DFT results

Compound; Symmetry; System; Theory; H-Si bond distance at the defect in the 64-site cell with one k-point [Å]
cubic BAs; F-43m; Si on B's site next to interstitial H, charge 0, C3v symmetry; PBEsol at r2SCAN's lattice; 1.562